First-principles data

Within r2SCAN, YRuGe (P4/nmm) is found to have a magnetization M of 0.0 μB per atom.
CaCdPb2 intermetallic (No. 123) was studied in PBEsol, where its magnetization M equals 0.0 μB per atom.
Within r2SCAN, lithium strontium bromide (LiSrBr3) (No. 194) is found to have a magnetization M of 0.0 μB per atom.
Ba2CaH2Te2 (No. 139) was studied in r2SCAN, where its magnetization M equals 0.0 μB per atom.